First-principles data

According to optB88-vdW//rev-vdW-DF2, the reaction Al(CH3CH(CH2)CH3)3* → Al(CH3CH(CH2)CH3)2* + CH3CH(CH2)CH3* on Al-terminated RuAl(100) precovered with 1.2 chd per nm² (1.61 nm² cell, chd: 1,3-cyclohexadiene) (remark: the same calculation in rev-vdW-DF2 missed its lab check on clean surfaces' barriers; the path may rise further; any barrier to entering the layer is left out; only an estimate, as no saddle converged) has an energy of the transition state relative to the gas-phase reactant of -1.24 eV. According to ωB97X-D3(BJ), gaseous La(NH2)(OEt)2⁻ (doublet, anion of: amidodiethoxolanthanum) has a zero-point energy of 4.378 eV. At the ωB97M-V//ωB97X-D3(BJ) level, the vapor-phase ligand metathesis of MoHF$_5$ with BH$_3$ giving MoH$_2$F$_4$ and BH$_2$F (remark: not checked against measurements; a species has a lower, rearranged form) shows a reaction enthalpy at 298 K of -103.3 kJ/mol, a Gibbs energy of reaction at 100 °C and 1 bar of -110.2 kJ/mol, a Gibbs energy of reaction at 200 °C and 1 bar of -112.0 kJ/mol, a Gibbs energy of reaction at 300 °C and 1 bar of -113.7 kJ/mol and a Gibbs energy of reaction at 400 °C and 1 bar of -115.5 kJ/mol. At the DD-r2SCAN level, Mo$_{Cd}$ in zincblende cadmium telluride (net spin moment: 2 μB for charge +2, 3 μB for charge +1) (remark: such barriers missed their lab check, and real ones can be far lower) shows a Marcus capture barrier (electron capture at charge +2) of 0.57 eV and a Marcus capture barrier (hole capture at charge +1) of 0.02 eV. At the G0W0@ωB97X-D3(BJ)//ωB97X-D3(BJ) level, gaseous InCp3 (name: tris(cyclopentadienyl)indium) (remark: not checked against measurements) shows a binding energy of occupied level 2 (counted from the highest, with levels of like energy grouped) of 8.3 eV, a binding energy of occupied level 3 (counted from the highest, with levels of like energy grouped) of 9.0 eV, a binding energy of occupied level 4 (counted from the highest, with levels of like energy grouped) of 9.4 eV, a binding energy of occupied level 5 (counted from the highest, with levels of like energy grouped) of 12.4 eV, a binding energy of occupied level 6 (counted from the highest, with levels of like energy grouped) of 12.8 eV and a binding energy of occupied level 7 (counted from the highest, with levels of like energy grouped) of 13.2 eV. At the DD-r2SCAN level, the V$_{O}$-Mg$_{Hf}$ complex in m-hafnium oxide (O sublattice position coordinated by 3 Hf atoms, mean separation 2.08 Å, total spin magnetization 0 μB (charge state 0), 1 μB (charge state -1), metastable state of the 0 defect) shows a transition level above valence band (0/-1) of 4.82 eV and a transition level below conduction band (0/-1) of 1.76 eV. At the HSE level, amorphous indium yttrium oxide (In:Y = 5:1 in atomic ratio) with interstitial hydrogen (n = 12 electron-trap sites, E$_F$ = E$_{CBM}$) (remark: a learned potential made the glass; not checked against measurements) shows a share of sites whose stable charge is +1 of 100 %. At the r2SCAN+rVV10 level, a one-layer AgSbP$_2$S$_6$ sheet adopting the CuInP$_2$S$_6$ structure (relaxed from a polar start) (remark: not checked against measurements; it has no polar well) shows a valence band maximum relative to the vacuum above (at 0.47 of the way from Γ to M) of -6.046 eV and a conduction band minimum relative to the vacuum above (at K) of -4.128 eV.